HfO<sub>2</sub>/SiO<sub>2</sub>/Si(001), Si atom (bonded to 1 H at 1.55 Å, 2 O at 1.71 to 1.73 Å and 2 Si at 2.36 to 2.43 Å; bonded to the added H; 0.3 Å into the Si from the Si/SiO2 interface at the channel's upper face) at interstitial H (charge -1; 0.4 Å into the Si from the Si/SiO2 interface at the channel's upper face) in a stack by r2SCAN ΔSCF on HSE06 geometries (remark: atoms' shifts narrowly missed their lab check; one small model of the interface; the frozen core made Si's shifts 12% too large in test molecules) -> Si 2p CLS vs. the same atom with the defect absent -1.14 eV
SiO2 on the polar faces of 4H-SiC (model 2), Si atom (bonded to 3 C at 1.98 to 2.00 Å; 0.0 Å from the defect's centre; 0.5 Å into the 4H-SiC from the interface at the Si face (0001) of 4H-SiC) at a Si dangling bond (backed by three C) (charge -1; 0.5 Å into the 4H-SiC from the interface at the Si face (0001) of 4H-SiC) in a stack by r2SCAN ΔSCF on HSE06 geometries (remark: atoms' shifts narrowly missed their lab check; one small model of the interface; the frozen core made Si's shifts 12% too large in test molecules) -> Si 2p core-level shift relative to the mean binding energy inside defect-free 4H-SiC -2.25 eV
α-quartz SiO2 (P3221), interstitial N, charge +1, atom: Si with 3 O at 1.58 to 1.59 Å and 1 N at 1.88 Å, 1.9 Å from the defect by PBEsol ΔSCF on r2SCAN geometries (remark: such values missed their lab check; the frozen core may make Si's shifts 10 to 20% too large) -> Si 2p core-level shift relative to the perfect crystal 1.13 eV
SiO2 on Si(001) under 1.5% biaxial tension, Si atom (bonded to 1 H at 1.48 Å and 3 Si at 2.35 to 2.36 Å; 1.0 Å into the Si from the interface) in a stack by r2SCAN ΔSCF on HSE06 geometries (remark: atoms' shifts narrowly missed their lab check; one small model of the interface; the frozen core made Si's shifts 12% too large in test molecules) -> Si 2p XPS peak shift towards higher binding energy from the average position inside the elemental silicon 0.00 eV
SiO2 on Si3N4, Si atom (bonded to 1 O at 1.61 Å and 3 N at 1.69 to 1.72 Å; at the interface) in a stack by PBEsol ΔSCF on HSE06 geometries (remark: atoms' shifts narrowly missed their lab check; one small model of the interface; the frozen core made Si's shifts 12% too large in test molecules) -> ΔE<sub>B</sub>(Si 2p) referenced to the average line position inside the a-Si<sub>3</sub>N<sub>4</sub> layer 0.10 eV, Si 2p XPS shift (initial-state part, referenced to the average peak position inside the amorphous Si<sub>3</sub>N<sub>4</sub> film) -0.23 eV, final-state term of ΔE<sub>B</sub>(Si 2p) relative to the mean line inside the a-Si<sub>3</sub>N<sub>4</sub> 0.33 eV
elemental silicon, point defect N<sub>i</sub>, charge -1, atom: Si with 1 N at 1.64 Å and 3 Si at 2.31 to 2.34 Å, 1.6 Å from the defect by HSE06 ΔSCF on r2SCAN geometries (remark: such values missed their lab check; one k-point can split like atoms by about 0.3 eV; the frozen core may make Si's shifts 10 to 20% too large) -> Si 2p core-level shift relative to the perfect crystal -0.70 eV
(001)Si/Si<sub>4</sub>O<sub>5</sub>N<sub>2</sub> structure, Si atom (bonded to 1 F at 1.58 Å, 1 O at 1.61 Å and 2 N at 1.72 to 1.76 Å; bonded to the added F; 1.8 Å into the amorphous Si4O5N2 from the interface) at a Si dangling bond (backed by two N and one O) with added F (charge 0; 2.4 Å into the amorphous Si4O5N2 from the interface) in a stack by HSE06 ΔSCF (remark: atoms' shifts narrowly missed their lab check; one small model of the interface; the frozen core made Si's shifts 12% too large in test molecules; includes this model's interface dipole) -> Si 2p binding energy shift with respect to the average in the interior of defect-free silicon 3.57 eV
nitrided SiO2 on Si0.75Ge0.25(110) strained to Si, Si atom (bonded to 4 O at 1.59 to 1.62 Å; 6.0 Å into the amorphous SiO2 from the interface) in a stack by r2SCAN ΔSCF on HSE06 geometries (remark: atoms' shifts narrowly missed their lab check; one small model of the interface; the frozen core made Si's shifts 12% too large in test molecules; includes this model's interface dipole) -> Si 2p core-level shift with respect to the mean binding energy in the Si<sub>0.75</sub>Ge<sub>0.25</sub> interior 3.97 eV